Simulation summary

The vacancy-Zn pair (VO–ZnSn) in tetragonal rutile SnO₂ (charge +1, spin 1/2, about Cs symmetry, nucleus: Sn with 5 O at 1.95 to 2.04 Å, 3.93 Å from the atom with the most spin) was studied in r²SCAN on HSE06 geometries (remark: the isotropic part lacks core polarization), where its isotropic component of the tin-119 hyperfine tensor equals 14.1 MHz and its anisotropic ¹¹⁹Sn hyperfine coupling constant b (A∥ = a + 2b) equals -0.25 MHz.